Computed values

* AgCuGa2O4 (space group R-3m): r²SCAN heat of formation -1.47 eV/atom
* BiTeTh (space group P4/nmm): r²SCAN ρel-ph (T = 300 K, lowest-resistivity direction) 15.91 uOhm cm